## La- and H-doped o-Hf0.5Zr0.5O2 (Pca2₁), La on 6.25% of cation sites and H on 3.12% of anion sites, zero stress, single Hf15Zr15La2O62H2 SQS, single domain, axis 1 ∥ long axis, axis 3 ∥ P (fluorite reference)
r2SCAN+rVV10 results
remark: not checked against measurements
elastic tensor component C44: 90 GPa
elastic tensor component C55: 86 GPa
elastic tensor component C66: 120 GPa